First-principles data

According to CCSD(T)//ωB97X-D3(BJ), the gas-phase dissociative electron attachment e⁻ + V(OMe)2 → V(OMe) + OCH3⁻ (remark: not checked against measurements) has a minimum energy thermochemically required for the reaction at 0 K of 3.56 eV.
At the B2GP-PLYP-D3(BJ)//ωB97X-D3(BJ) level, the RuF⁺ + CO + 2e⁻ channel in electron ionization of gas-phase RuF(CO) (remark: not checked against measurements) shows a minimum energy thermochemically required for the reaction at 0 K of 10.32 eV.
According to ωB97M-V//ωB97X-D3(BJ), the gas-phase ion-pair formation e⁻ + Zr(iPr)(OMe)3 → Zr(OMe)3⁺ + iPr⁻ + e⁻ (remark: not checked against measurements) has a minimum energy thermochemically required for the reaction at 0 K of 8.83 eV.
According to B2GP-PLYP-D3(BJ)//ωB97X-D3(BJ), I⁺ fragment ion production via e⁻ + CH2ClI → CH2Cl + I⁺ + 2e⁻ in the gas phase (remark: this method's mean absolute error is over its lab check's limit) has a minimum energy thermochemically required for the reaction at 0 K of 12.30 eV.
According to r2SCAN-D4//ωB97X-D3(BJ), the gas-phase dissociative ionization e⁻ + ZnEt(nBu) → ZnEt + nBu⁺ (rearranged) + 2 e⁻ (remark: not checked against measurements) has a minimum energy thermochemically required for the reaction at 0 K of 9.73 eV.
According to PBE0-D3(BJ)//ωB97X-D3(BJ), the gas-phase dissociative ionization e⁻ + CH2FCH=CH2 → C2H3 + CH2F⁺ + 2 e⁻ (parent molecule: 3-fluoropropene) has a minimum energy thermochemically required for the reaction at 0 K of 13.38 eV.
According to r2SCAN-D4//ωB97X-D3(BJ), the gas-phase dissociative ionization e⁻ + SiFBr3 → SiFBr2⁺ + Br + 2 e⁻ (remark: not checked against measurements) has a minimum energy thermochemically required for the reaction at 0 K of 11.87 eV.
According to r2SCAN-D4//ωB97X-D3(BJ), the gas-phase ion-pair formation e⁻ + WOCl4(OMe2) → WOCl3(OMe2)⁺ + Cl⁻ + e⁻ (remark: not checked against measurements) has a minimum energy thermochemically required for the reaction at 0 K of 6.63 eV.
According to CCSD(T)//ωB97X-D3(BJ), the gas-phase ion-pair formation e⁻ + BCl(NEtMe) → B(NEtMe)⁺ + Cl⁻ + e⁻ (remark: not checked against measurements) has a minimum energy thermochemically required for the reaction at 0 K of 8.27 eV.
According to CCSD(T)//ωB97X-D3(BJ), the Al(NH2)2⁺ + Cl + 2e⁻ channel in electron ionization of gaseous AlCl(NH2)2 (remark: not checked against measurements) has a minimum energy thermochemically required for the reaction at 0 K of 11.89 eV.
At the ωB97M-V//ωB97X-D3(BJ) level, the gas-phase ion-pair dissociation e⁻ + TiCl3I → TiCl3⁺ + I⁻ + e⁻ (remark: not checked against measurements) shows a minimum energy thermochemically required for the reaction at 0 K of 8.27 eV.
At the CCSD(T)//ωB97X-D3(BJ) level, the gas-phase dissociative electron attachment e⁻ + MoCl3(OMe) → MoCl2(OMe) + Cl⁻ (remark: not checked against measurements) shows a minimum energy thermochemically required for the reaction at 0 K of -0.19 eV.
According to ωB97M-V//ωB97X-D3(BJ), the gas-phase dissociative electron attachment e⁻ + Mg(NEtMe)(OH) → Mg(NEtMe) + OH⁻ (remark: not checked against measurements) has a minimum energy thermochemically required for the reaction at 0 K of 3.05 eV.
At the B2GP-PLYP-D3(BJ)//ωB97X-D3(BJ) level, the reaction Rh(O2CH)(g) + e⁻ → Rh⁺(g) + O2CH⁻(g) + e⁻ (remark: not checked against measurements; an atom's spin-orbit lowering may be too small) shows a minimum energy thermochemically required for the reaction at 0 K of 7.60 eV.
According to ωB97M-V//ωB97X-D3(BJ), the GeH(AsH3)⁺ + H + 2e⁻ channel in electron ionization of gaseous GeH2(AsH3) (remark: not checked against measurements) has a minimum energy thermochemically required for the reaction at 0 K of 9.59 eV.
At the r2SCAN-D4//ωB97X-D3(BJ) level, the gas-phase ion-pair formation e⁻ + InMe2(NH3) → InMe(NH3)⁺ + CH3⁻ + e⁻ (remark: not checked against measurements) shows a minimum energy thermochemically required for the reaction at 0 K of 7.78 eV.
At the PBE0-D3(BJ)//ωB97X-D3(BJ) level, the gas-phase dissociative electron attachment e⁻ + Ga(iPr)3 → Ga(iPr)2 + iPr⁻ (remark: not checked against measurements) shows a minimum energy thermochemically required for the reaction at 0 K of 3.01 eV.
According to ωB97M-V//ωB97X-D3(BJ), the gas-phase dissociative electron attachment e⁻ + SiHEt3 → SiHEt2 + C2H5⁻ (remark: not checked against measurements) has a minimum energy thermochemically required for the reaction at 0 K of 4.02 eV.
At the PBE0-D3(BJ)//ωB97X-D3(BJ) level, the gas-phase ion-pair formation e⁻ + AlMe3(CO) → AlMe3⁻ + CO⁺ + e⁻ (remark: not checked against measurements) shows a minimum energy thermochemically required for the reaction at 0 K of 14.32 eV.
According to ωB97M-V//ωB97X-D3(BJ), the reaction TiF(OH)2(g) + e⁻ → Ti(OH)2(g) + F⁻(g) (remark: not checked against measurements) has a minimum energy thermochemically required for the reaction at 0 K of 3.00 eV.
According to r2SCAN-D4//ωB97X-D3(BJ), the gas-phase ion-pair formation e⁻ + SeCl(NEtMe) → SeCl⁻ + NEtMe⁺ (rearranged) + e⁻ (remark: not checked against measurements) has a minimum energy thermochemically required for the reaction at 0 K of 5.21 eV.
At the PBE0-D3(BJ)//ωB97X-D3(BJ) level, the RuFCl⁻ + Cl dissociation channel of electron attachment to an isolated RuFCl2 molecule (remark: not checked against measurements) shows a minimum energy thermochemically required for the reaction at 0 K of 0.32 eV.
According to PBE0-D3(BJ)//ωB97X-D3(BJ), the gas-phase dissociative electron attachment e⁻ + SbO2(OH) → SbO2⁻ + OH (remark: not checked against measurements) has a minimum energy thermochemically required for the reaction at 0 K of -0.70 eV.
At the ωB97M-V//ωB97X-D3(BJ) level, the Se(NH2)⁻ + Cl dissociation channel of electron attachment to an isolated SeCl(NH2) molecule (remark: not checked against measurements) shows a minimum energy thermochemically required for the reaction at 0 K of 1.24 eV.
According to PBE0-D3(BJ)//ωB97X-D3(BJ), the gas-phase dissociative ionization e⁻ + SiH3(CF3) → SiH2(CF3)⁺ (rearranged) + H + 2 e⁻ (remark: not checked against measurements) has a minimum energy thermochemically required for the reaction at 0 K of 10.64 eV.
At the ωB97M-V//ωB97X-D3(BJ) level, the gas-phase ion-pair dissociation e⁻ + RhHCl → RhH⁺ + Cl⁻ + e⁻ (remark: not checked against measurements) shows a minimum energy thermochemically required for the reaction at 0 K of 7.89 eV.
According to CCSD(T)//ωB97X-D3(BJ), the NbO⁺ + O + 2e⁻ channel in electron ionization of gaseous NbO2 (remark: not checked against measurements; some of this molecule's thresholds have a large triples correction) has a minimum energy thermochemically required for the reaction at 0 K of 13.83 eV.
At the CCSD(T)//ωB97X-D3(BJ) level, dissociative ionization of gaseous CoO(OH)2 by electron impact to give CoO(OH) + OH⁺ + 2 e⁻ (remark: not checked against measurements; some of this molecule's thresholds have a large triples correction) shows a minimum energy thermochemically required for the reaction at 0 K of 15.34 eV.
At the CCSD(T)//ωB97X-D3(BJ) level, the gas-phase ion-pair formation e⁻ + C(OH)2 → C(OH)⁺ + OH⁻ + e⁻ (remark: not checked against measurements) shows a minimum energy thermochemically required for the reaction at 0 K of 10.80 eV.
At the PBE0-D3(BJ)//ωB97X-D3(BJ) level, the gas-phase dissociative electron attachment e⁻ + GaH2Me → GaHMe + H⁻ (remark: not checked against measurements) shows a minimum energy thermochemically required for the reaction at 0 K of 2.70 eV.
According to PBE0-D3(BJ)//ωB97X-D3(BJ), the gas-phase dissociative electron attachment e⁻ + SnH(vinyl) → Sn(vinyl) + H⁻ (remark: not checked against measurements) has a minimum energy thermochemically required for the reaction at 0 K of 1.93 eV.
At the B2GP-PLYP-D3(BJ)//ωB97X-D3(BJ) level, the NH2⁺ + W + 2e⁻ fragmentation channel of gas-phase W(NH2) under electron ionization (remark: not checked against measurements; includes a large, rough spin-orbit shift; a ground state's spin is unsure) shows a minimum energy thermochemically required for the reaction at 0 K of 15.04 eV.